At the optB88-vdW//r2SCAN+rVV10 level, the reaction O-H* + GeCl4 → O-GeCl3* + HCl on amorphous SiO2 film surface with an areal OH density of 4.1/nm² (1.45 nm² cell) (remark: r2SCAN+rVV10 missed its lab check on barriers; a higher saddle may lie on the way; one patch of a glass that a learned potential made; the slab has a lower form) shows an ETS − E(separated reactants) of 0.35 eV.